| Formula | Symmetry | Functional | Remark | Formation energy [eV atom⁻¹] |
|---|---|---|---|---|
| tetragonal TmVSi2 | I4_1/amd | GGA-PBE | - | -0.54 |
| rhombohedral ordered AlP0.25As0.75 | R3m | GGA-PBEsol | - | -0.46 |
| trigonal InBP2 | P3m1 | PET-MAD-S 1.6 (machine-learned potential) | - | 0.06 |
| Ti2AlC MAX phase | P63/mmc | LDA | doubtful: it includes the strain energy of another functional's geometry | -0.79 |